According to DFT-PBEsol, a neutral He interstitial in Ru5Rh7 (space group P2/m) (24-atom cell, Ru-rich) has an energy of formation of 5.2 eV.
At the DFT (r2SCAN) level, tin replacing bismuth (Sn_Bi) in monoclinic Ba2ZnBi2 (space group C2/c, no. 15) (1 in 12) shows a cell parameter a of 10.22 angstrom, a cell parameter along the b axis of 14.48 angstrom, a unit-cell parameter c of 7.140 angstrom, an average of the 2 shortest interatomic distances from the doping site of 2.736 angstrom and an atomic volume change ΔΩ/Ω_0 of -0.299 %.
At the r2SCAN+SOC level, a (001)-oriented orthorhombic MgPd2 surface (space group Pnma, no. 62) (8.1 Å film) shows a DOS within ~0.2 eV of E_F of 0.474 states/eV per atom.
According to PET-OMat-S (machine-learned potential), rhombohedral ordered BaPd3Ga0.5Al0.5 (space group R-3, no. 148) has a cell volume per atom of 22 Å³/atom.
According to DFT (r2SCAN), tantalum replacing niobium (Ta_Nb) (site 2 of 5) in tetragonal Nb14MoIn (space group P4/mmm, no. 123) (1 in 28) has a DOS within ~0.4 eV of E_F of 1.035 states/eV per atom.
According to rigid-ion Morse (force field), monoclinic ZnGe2O5 (space group C2/c, no. 15) has a Debye temperature Θ_D from the average sound velocity of 519.2 K.
According to DFT (r2SCAN), a (110)-oriented tetragonal Hf4MoPd surface (space group P4/mmm, no. 123) (7.0 Å film) has a workfunction of 4.2 eV.
At the DFT (r2SCAN) level, tetragonal ordered BaMnAl0.5In2.5 (space group I4/mmm, no. 139) (remark: not the ground state) shows a magnetic moment of 0.3 Bohr magnetons per atom.
At the DFT (r2SCAN) level, Pd2NiSn4 (space group R-3m) shows a DOS within ~0.4 eV of E_F of 0.363 states/eV per atom.
According to hybrid DFT (HSE06), neutral helium at an interstitial site (He_i) in monoclinic NaNbS6 (space group Cc, no. 9) (32-atom cell, from the pure elements) has an energy of formation of 0.2 eV.
At the hybrid DFT (HSE06) level, the (110) surface of BeH2 (space group I-42d) (8.3 Å film) shows a film thickness measured between the outermost atomic centers of 7.868 angstrom and a shortest interatomic distance d_min of 1.345 angstrom.
According to hybrid DFT (HSE06), rhombohedral Ga2Al5P4As3 (space group R3m, no. 160) has a calculated largest gap near E_F of 1.827 eV and a calculated electronic gap between occupied and empty levels of 1.827 eV.
According to DFT (r2SCAN), Ru2CuCo2 (space group Cm) has a magnetic moment of 0.9 Bohr magnetons per atom.
At the optB88-vdW level, a (001)-oriented orthorhombic BaCrO4 surface (space group Cmcm, no. 63) (4.0 Å film) (remark: doubtful: it includes the strain energy of another functional's geometry) shows an E_surf of 0.4 J/m2.
According to MACE-MPA-0 (machine-learned potential), hexagonal Ta2RuFe3 (space group P6_3/mmc, no. 194) has an elastic stiffness constant C44 of 53.38 GPa, a polycrystalline Poisson's ratio ν (Hill average) of 0.354, a speed of sound (longitudinal, polycrystalline) of 4.806 km/s, a transverse sound velocity v_t of the polycrystalline aggregate of 2.286 km/s and a Debye temperature Θ_D from the average sound velocity of 319.3 K.
At the DFT-PBEsol level, a neutral palladium monovacancy (V_Pd) in hexagonal YPd2Al3 (space group P6/mmm, no. 191) (54-atom cell, from the pure elements) shows an energy of formation of 2.6 eV.